PBEsol run on Mn2GeC (P63/mmc) finished: bulk modulus B = 206 GPa
r2SCAN run on Ca₁₀(PO₄)₆S (#147) finished: bulk modulus B = 90 GPa